Computed values

Crystal	Symmetry	Case	Method	Remark	Result
bare HfO$_2$($\bar{1}$11) (monoclinic)	-	reaction ZnEt2 → ZnEt* + Et* (dissociative adsorption), 1.31 nm² supercell	rev-vdW-DF2//r²SCAN+rVV10	r2SCAN+rVV10 missed its lab check on barriers; a higher saddle may lie on the way; a lower path may exist	activation barrier (from the adsorbed state) 0.63 eV; transition-state energy (relative to the separated reactants) -0.54 eV; reverse barrier 0.14 eV; overall barrier (largest rise from any state to a later one) 0.63 eV
aqueous-phase H$_2$SO$_5$ oxidation of the SiH(SiH$_3$)(OH)-SiH$_3$ cluster model of Si at its Si-Si bond	-	1 mol dm⁻³ preassociated etchant, 3 further water molecules treated explicitly, oxidation in more than one elementary step	LC-ωPBE-D3(BJ)/SMD//B3LYP-D4	this method missed its lab check; the change with temperature is unreliable	log10 of the Eyring rate per bond in s⁻¹ (80 °C, 1 mol/L of preassociated etchant) -4.8; log10 of the Eyring rate per bond in s⁻¹ (130 °C, 1 mol/L of preassociated etchant) -3.7
a-InGaZnO (In:Ga:Zn = 10:1:1)	-	O atom (bonded to 4 In; 3.74 Å from the defect) at an O vacancy holding one H (charge +1; as H on metal; the missing O was bonded to 1 In, 1 Ga and 1 Zn; nearest metals Ga at 1.8 Å, Zn at 2.0 Å, In at 2.2 Å, In at 3.3 Å and In at 3.7 Å)	HSE06 on r²SCAN geometries	such values missed their lab check; a learned potential made the glass; the structure isn't a minimum in HSE06	quadrupole coupling C_Q of ¹⁷O 2.80 MHz
α-cristobalite SiO2(101) with 4.9 single silanols per nm²	-	band of the antisymmetric N-H stretch of NH2 bonded to Hf (one mode per cell) at the reacting site after the step O-HfI3* + NH3 → O-HfI2(NH2)* + HI (earlier: HfI4 binds at O-H and loses I as HI), 1.6 nm² cell	r²SCAN+rVV10	such values missed their lab check in r2SCAN+rVV10; the product may have lower forms	harmonic wavenumber 3563 cm-1; anharmonic wavenumber (Morse estimate) 3407 cm-1; harmonic wavenumber with D in place of H 2624 cm-1
sapphire (aluminum oxide)	-	complex of a calcium atom occupying an aluminum lattice site and a missing aluminum atom, charge -2, atom: Al with 6 O at 1.82 to 2.35 Å, 3.7 Å from the defect	HSE06 ΔSCF on r²SCAN geometries	such values missed their lab check, which had only other elements	core-level Al 2p binding-energy shift (relative to the perfect crystal) 0.11 eV
Ru(CH2CHCH2)2(cod) adsorbed on Ru(0001) precovered with 1.9 CH2CHCH2 per nm²	-	1.59 nm² cell, cod: 1,5-cyclooctadiene	r²SCAN+rVV10//rev-vdW-DF2	the same calculation in rev-vdW-DF2 missed its lab check on clean surfaces	adsorption energy (negative if bound) -1.61 eV
Ta2AlC	P63/mmc	Y migration by the vacancy mechanism, starting from Y on Al's site and a vacancy of Al, whose lowest pair has Y moved to Ta's site	r2SCAN	this method missed its lab check; an upper bound; diffusion in real samples may be far faster	activation energy of diffusion with equilibrium vacancies (against bulk Al) 3.74 eV
4H-silicon carbide	-	complex of a scandium atom occupying a silicon lattice site and a scandium atom occupying a silicon lattice site, Si_k–Si_k site pair, M(q = 0) = 0 μ_B, M(q = -1) = 1 μ_B, with the q = -1 state metastable	HISS	the spin is unsure; may be a broken-symmetry spin state; this method missed its lab check	transition level above valence band (0/-1) 0.77 eV; transition level below conduction band (0/-1) 2.91 eV